First-principles data

V_O + 2 F near the a-Al$_2$O$_3$/a-InGaZnO$_4$ interface (1.2 Å into the amorphous Al2O3 from interface 1) was studied in r²SCAN (remark: one site in one model; includes a wider rearrangement of the stack; a lower structure may be missing; not checked against measurements), where its interstitial-F binding energy (positive if bound) relative to 2 separate F_i 4.2 Å into amorphous Al$_2$O$_3$, Fermi energy at the a-InGaZnO$_4$ VBM equals 0.33 eV, its dissociation energy into 2 separate interstitial F atoms 4.2 Å into amorphous Al$_2$O$_3$ (positive if bound), Fermi level at midgap in amorphous InGaZnO$_4$ equals 0.33 eV and its binding energy of 2 F atoms relative to separate interstitials 4.2 Å into amorphous Al$_2$O$_3$ (positive if bound), Fermi level at the amorphous InGaZnO$_4$ conduction-band edge equals 0.33 eV.